Computed values

PW91 gives Ru₂PtIrSi₄ (Pm) an electronic density of states near the Fermi level (within about 0.2 eV) of 0.267 states/eV per atom.